DFT results

Compound & Space group & System & Theory & Remark & Result \\
\hline
HfS$_4$Se$_4$Ti$_2$Zr & No. 12 & - & BEEF-vdW & doubtful: it includes the strain energy of another functional's geometry & heat of formation -1.3 eV per atom \\
EuNi$_5$ & No. 191 & - & PET-OMat-S (machine-learned potential) & - & heat of formation -0.2 eV per atom \\
CrCu4Rh2Pd & P-4m2 & - & PBEsol+DMFT & - & maximum long-time d-shell magnetic moment in the paramagnetic phase 2.515 μ_B; largest instantaneous d-shell magnetic moment 3.072 μ_B \\
Ca$_2$GeSnSr$_4$Te$_8$ & No. 12 & - & N12-SX & - & calculated band-gap energy 2.2 eV \\
HfOTi$_3$ & No. 221 & - & r2SCAN+rVV10 & - & mean density of states in a window of roughly ±0.2 eV centred on E$_F$ 0.670 states/eV per atom \\
KNaBi2Ti4O12 & Amm2 & - & r2SCAN & - & V/N 13 Å³ per atom \\
CaSSeY & No. 160 & - & BEEF-vdW & - & V/N 24 Å³ per atom \\
MgZrPd2 & I4mm & - & PBEsol & - & mean density of states in a window of roughly ±0.4 eV centred on E$_F$ 0.677 states/eV per atom; total energy with respect to the P4/mmm-ordered phase 2.370 meV atom⁻¹ \\
PbWO3 & Cmmm & - & SevenNet-0 (machine-learned potential) & - & G$_{Hill}$ 22.62 GPa; E$_{Hill}$ 64.70 GPa; maximum zone-centre phonon frequency ω$_{max}$ of the modelled cell 513.1 cm-1; Hill-averaged Poisson ratio 0.430; longitudinal sound velocity v$_l$ (polycrystalline) 4.218 km/s; v$_t$ (polycrystal) 1.478 km/s \\
CdHgSeTe$_4$Zn$_3$ & No. 6 & -3% uniaxial strain along [010] & PBEsol & - & V/N 29 Å³ per atom \\
Br$_4$PbTl$_2$ & No. 12 & -3.6% uniaxial strain along [100], other dimensions held & mBEEF & - & directionally averaged hole effective mass (harmonic mean) 0.527 m_e \\
Al$_{12}$CoPt$_3$ & No. 123 & -1.5% biaxial strain in the (001) plane & PBEsol & - & V/N 14 Å³ per atom \\